Simulation summary

[HISS] molybdenum monoarsenide (MoAs) [P63/mmc, #194]: lowest ω_opt(Γ) (< 0 if imaginary) = 109.1 1/cm
[PET-OMat-S (machine-learned potential)] HfPd2In [Fm-3m]: lowest ω_opt(Γ) (< 0 if imaginary) = 71.84 1/cm
[optB86b-vdW] Al2WMo [Fm-3m]: lowest ω_opt(Γ) (< 0 if imaginary) = 98.79 1/cm
[r2SCAN+D3(BJ)] KNaYScSe4 [P2/m, #10]: lowest ω_opt(Γ) (< 0 if imaginary) = 78.27 1/cm, direction-averaged optical dielectric constant = 5.609, directionally averaged long-wavelength refractive index = 2.368
[hybrid DFT (HSE06)] Ag2Ga2S3Te [C2]: lowest ω_opt(Γ) (< 0 if imaginary) = 33.87 1/cm
[rVV10] tungsten trifluoride (WF3) [C2/m, #12], +2.4% (001) biaxial strain, out-of-plane dimension fixed: lowest ω_opt(Γ) (< 0 if imaginary) = 170.1 1/cm
[rVV10] Na2RuBr6 [R-3, #148]: lowest ω_opt(Γ) (< 0 if imaginary) = 35.73 1/cm
[r2SCAN+rVV10] rhombohedral boron nitride: lowest ω_opt(Γ) (< 0 if imaginary) = 761.8 1/cm, lattice thermal conductivity (κ_xx + κ_yy + κ_zz)/3 at 300 K = 265.3 W/(m K), lattice thermal conductivity perpendicular to the c axis at 300 K = 392.9 W/(m K), Tr(κ_L)/3 at 300 K with zero isotopic mass variance = 328.2 W/(m K); vs expt.: BN (cubic, F-43m): thermal conductivity = 6 W/(cm K) (polycrystal); BN (h-BN, P63/mmc): thermal conductivity = 602 W/(m K) (in the basal plane, 298 K, trilayer, uncertainty 247)
[DFT (r2SCAN)] La2PdIrIn4 [Amm2, #38]: lowest ω_opt(Γ) (< 0 if imaginary) = 64.01 1/cm
[DFT (r2SCAN)] Ti5VNiPd [Pmm2, #25], ε_biax = +3% in the (100) plane: lowest ω_opt(Γ) (< 0 if imaginary) = 135.1 1/cm
[r2SCAN+D3(BJ)-ATM] SrCa3O4 [Pm-3m, #221], ε_biax = +2% in the (001) plane: lowest ω_opt(Γ) (< 0 if imaginary) = 141.6 1/cm, direction-averaged optical dielectric constant = 3.520, directionally averaged long-wavelength refractive index = 1.876, double refraction (n_e − n_o) = 0.006
[DFT-PBEsol] VRu2Zn [P4/mmm], at 4 GPa: lowest ω_opt(Γ) (< 0 if imaginary) = 58.06 1/cm